First-principles data

post-perovskite magnesium metagermanate | DFT (r2SCAN) | ratio of the lattice thermal conductivity in r2SCAN at 300 K in the best direction to that in the worst 2.7 | lattice thermal conductivity in r2SCAN at 300 K in the worst direction 3.20 W/(m K) | mean width of the phonons, as a share of their frequency, at 300 K by the Boltzmann equation in r2SCAN 5.1 % | lattice thermal conductivity in its best direction at 300 K by the Boltzmann equation in r2SCAN 8.78 W/(m K) | free path beyond which half of the heat is carried at 300 K by the Boltzmann equation in r2SCAN 6.5 nm | mean lattice thermal conductivity with one isotope of each element at 300 K by the Boltzmann equation in r2SCAN 6.06 W/(m K)